Calculated properties

Crystal  Space group  Case  Method  Remark  Result
MgH<sub>2</sub>OCl<sub>2</sub>  No. 62  (001) slab, slab thickness = 16.9 Å  v2-sregTM  -  IP 5.77 eV
AsNbO<sub>4</sub>  No. 7  V<sub>O</sub>[0] defect (site 2 of 4), vs. pure elements, 24 atoms/cell  MS-PBEl  doubtful: it includes the strain energy of another functional's geometry  ΔE<sub>f</sub> 4.20 eV
RuFeP<sub>4</sub>  No. 10  V<sub>Ru</sub>[0] defect, vs. pure elements, 24 atoms/cell  DFT (PBEsol)  -  ΔE<sub>f</sub> 4.00 eV
NiAu3As8  R-3  Pd substituting for Au, 8.33% Pd  DFT (PBEsol)  -  electronic density of states near the Fermi level (within about 0.4 eV) 0.405 states/eV per atom
RbKCa<sub>2</sub>Sb<sub>2</sub>  No. 99  Ba<sub>Rb</sub> defect, 1 out of 4  r2SCAN0  doubtful  calculated largest eigenvalue gap in the neighborhood of the Fermi level 2.348 eV; total magnetic moment per cell 0.250 μB; maximum atom-resolved spin moment 0.010 μB
IrGe<sub>4</sub>  No. 68  (001) slab, slab thickness = 11.4 Å  HSEsol  -  electronic density of states near the Fermi level (within about 0.2 eV) 0.339 states/eV per atom
La<sub>2</sub>Pd<sub>2</sub>Pt<sub>2</sub>AgGa<sub>3</sub>  No. 24  -  DFT (PBEsol)  doubtful: the k-mesh, or the interpolation on it, may be too coarse  unit cell dimension a 5.855 Å; cell parameter along the b axis 5.856 Å; lattice parameter c 22.48 Å
Fe3Si  P63/mmc  (0001) surface, 8.1 Å film  v2-sregTM  -  magnetic moment per atom 1.57 μ_B/atom
Ga<sub>3</sub>Al<sub>4</sub>P<sub>6</sub>As  No. 8  In<sub>Ga</sub> defect (site 1 of 3), 1 out of 9  DFT (r2SCAN)  -  unit cell dimension a 17.00 Å; cell parameter along the b axis 3.902 Å; lattice parameter c 9.554 Å; mean distance between the dopant and its 4 nearest neighbours 2.522 Å; relative change in volume per atom 1.141 %
Hf<sub>3</sub>TiS<sub>4</sub>Se<sub>4</sub>  No. 8  nanosheet, 1 monolayer  HSE06+D3  -  cleavage energy 0.24 J/m2
niobium diboride (NbB<sub>2</sub>)  No. 164  substitutional vanadium on the Nb site, 1 out of 18  DFT-LDA  doubtful: it includes the strain energy of another functional's geometry  ΔE<sub>sub</sub> 0.19 eV
FeRhNi<sub>2</sub>  No. 139  -  DFT (r2SCAN)  -  unit cell dimension a 3.599 Å; lattice parameter c 7.331 Å
HfRhPtIn  -  film with its surfaces parallel to the (100) planes, t ≈ 8 Å, outermost In atoms replaced with Ga  DFT (PBEsol)  -  average nearest-neighbor distance 2.662 Å; thickness d from the bottommost to the topmost atom 6.435 Å; shortest interatomic distance between a substituted site and the remainder of the film 2.700 Å
Ca<sub>2</sub>AuBi  No. 225  -  DFT (r2SCAN)  -  cell volume per atom 27.3 Å³/atom
demicheleite-(Cl) (bismuth sulfide chloride)  -  -  rev-vdW-DF2  -  directional harmonic mean hole mass ⟨1/m<sub>h</sub>*⟩⁻¹ 0.748 m_e
Ca3Co2O6  R-3c  Pt substituting for Co (site 1 of 2), 1 in 8  DFT-LDA  doubtful: it includes the strain energy of another functional's geometry  ΔE<sub>sub</sub> 1.51 eV
Ni5Pd3B4  Cm  -  MACE-MPA-0 (machine-learned potential)  -  B<sub>0</sub> 186 GPa
MgGa2SnN4  I-42m  Nb substituting for Sn, 1 in 4  DFT (PBEsol)  -  calculated largest eigenvalue gap in the neighborhood of the Fermi level 1.380 eV; calculated gap between the highest occupied and lowest unoccupied levels 0.000 eV
Sc<sub>3</sub>IrO  No. 63  Ir<sub>Sc</sub>[0] defect (15-fold site), vs. pure elements, 30 atoms/cell  MACE-MPA-0 (machine-learned potential)  -  ΔE<sub>f</sub> 1.78 eV
Nb<sub>2</sub>TaW<sub>6</sub>  No. 12  -  hybrid DFT (HSE06)  doubtful: it includes the strain energy of another functional's geometry  E<sub>f</sub> -0.07 eV/atom
C15 NbCr<sub>2</sub>  -  Cu<sub>Nb</sub> defect, 1 out of 8  DFT (PBEsol)  -  electronic density of states near the Fermi level (within about 0.4 eV) 0.923 states/eV per atom
Hf<sub>5</sub>Te<sub>4</sub>  No. 87  Sr<sub>Hf</sub> defect (13-fold site), 1 out of 15  r2SCAN+SOC  -  electronic density of states near the Fermi level (within about 0.4 eV) 0.604 states/eV per atom
Na<sub>3</sub>Ca<sub>3</sub>AlSb<sub>4</sub>  No. 186  H<sub>i</sub>[0] defect, 44 atoms per supercell  hybrid DFT (HSE06)  doubtful  total magnetic moment per cell 0.500 μB; maximum atom-resolved spin moment 0.031 μB
RhCo<sub>2</sub>Ni  No. 139  (100) slab, slab thickness = 7.1 Å  DFT-LDA  -  magnetic moment per atom 1.29 μ_B/atom